Computed values

amorphous SiO2 with 4.1 OH per nm², reaction O-H* + MoO2Cl2 → O-MoO2Cl* + HCl at a full inhibitor layer of (dimethylamino)trimethylsilane (bound by SiMe3(NMe2) + H* → SiC3H9* + C2H7N; 2.8 per nm²), 1.45 nm² cell by ωB97M-V//r²SCAN+rVV10 (remark: not checked against measurements; one patch of a glass that a learned potential made; the slab has a lower form) => transition-state energy (relative to the separated reactants) 0.68 eV, activation barrier (from the adsorbed state) 1.16 eV, reaction energy (from the separated reactants to the adsorbed products) -0.06 eV, reaction energy (from the separated reactants to the separated products) 0.13 eV
zinc-blende boron monophosphide [F-43m, cubic], Sb_P, 1 × 10²⁰ neutral defects per cubic centimeter by r²SCAN + T-matrix and Boltzmann transport (remark: this method missed its lab check) => mean phonon-defect scattering rate from the mass change alone (1.5 THz) 0.35 ns⁻¹, mean phonon-defect scattering rate from the mass change alone (2 THz) 1.3 ns⁻¹, mean phonon-defect scattering rate from the mass change alone (3 THz) 11 ns⁻¹, mean phonon-defect scattering rate from the mass change alone (4 THz) 110 ns⁻¹, mean phonon-defect scattering rate from the mass change alone (6 THz) 170 ns⁻¹, mean phonon-defect scattering rate from the mass change alone (8 THz) 79 ns⁻¹
elemental silicon (Si), Sc_Si, charge state +1, off-center Sc, free-carrier scattering neglected, defect concentration 1×10²⁰ cm⁻³ by HSE06 (partly with r²SCAN force constants) + T-matrix and Boltzmann transport (remark: the same calculation in r2SCAN missed its lab check on dopants that give free carriers; rough, as its electronic state depends on the k-points; rough, as it relaxed to another structure than r2SCAN's; that move may be an artifact of one k-point; rough, as its distortion may be an artifact of one k-point) => lattice thermal conductivity at 200 K 71.8 W/(m K), lattice thermal conductivity at 400 K 43.5 W/(m K), lattice thermal conductivity at 600 K 32.8 W/(m K)
solution-phase reaction HF + SiH(SiH3)2(OSiH3) → SiHF(SiH3)(OSiH3) + SiH4 (solvent: water), 1 M undissociated species in pure water, implicit solvent only by DLPNO-CCSD(T)/CBS//B3LYP-D4 plus ωB97M-V/SMD solvation (remark: checked against only a few measurements; the continuum hydrates HF too weakly) => Gibbs energy of reaction at 25 °C -136.1 kJ/mol